{"formula": "isolated Mo adatom on Co(0001) with 25% Pb in the top layer", "xc": "RPBE", "remark": "the adatom is metastable, as it's lower once it enters or rearranges the surface; the added element's arrangement is assumed", "shortest distance to an Co atom at the most stable adsorption site [Å]": 2.32, "height h at the preferred adsorption site, above the top atom of the clean surface [Å]": 0.51, "Bader charge q in the most favorable site [e]": 0.22, "adatom local spin magnetic moment, magnitude, by Hirshfeld analysis at the energetically most favourable site [μB]": 0.15}